DFT results

[LDA on r²SCAN+rVV10 geometries] a free-standing (101) film of 6 cation layers cut from tetragonal (P42/nmc) HfO2, indexed on a 3.6 × 3.6 × 5.2 Å cell, bare, doped with 1 Si for Hf per 45 Å² cell, dopants in the middle layers (remark: not checked against measurements): solution energy (taking up α-cristobalite and giving off monoclinic HfO2) = 0.659 eV per Si, magnitude of the change on doping in the vacuum-level step = 0.10 eV
[r²SCAN on r²SCAN+rVV10 geometries] Pca2_1 Hf0.5Zr0.5O2 (001) slab in vacuum (6 cation layers), polar axis c, Hf and Zr in alternate planes, 1×2 cell, with 2 × (OH⁻ added on the positive face and H⁺ added on the negative face), doped with 1 Si for Hf per 53 Å² cell, dopants in the middle layers (remark: not checked against measurements; the doped film is only metastable): solution energy (taking up α-cristobalite and giving off monoclinic HfO2) = 1.328 eV per Si
[PBEsol on r²SCAN+rVV10 geometries] a free-standing (100) film of 6 cation layers cut from polar orthorhombic (Pca21) ZrO2, polar axis c, 1×2 cell, bare, doped with 1 Si for Zr per 51 Å² cell, dopants in the second cation layer (remark: not checked against measurements; includes the doped film's leaving its phase): solution energy (taking up α-cristobalite and giving off monoclinic ZrO2) = 0.218 eV per Si, change on doping in the vacuum-level step (face near the dopants minus far face) = -0.05 eV